DFT results

When Mn6SSe4Te (space group P3m1) is calculated with MACE-MPA-0 (machine-learned potential), the elastic modulus C44 is 12.93 GPa, the VRH Poisson's ratio is 0.344, the isotropic aggregate V_P is 3.819 km/s, the transverse sound velocity v_t of the polycrystalline aggregate is 1.863 km/s and the elastic Debye temperature θ_D is 207.6 K.

When tetragonal NiRh₂Lu (space group P4/mmm, No. 123) is calculated with PET-OMat-S (machine-learned potential), the elastic modulus C44 is 92.63 GPa, the VRH Poisson's ratio is 0.316, the isotropic aggregate V_P is 4.496 km/s, the transverse sound velocity v_t of the polycrystalline aggregate is 2.331 km/s and the elastic Debye temperature θ_D is 313.3 K.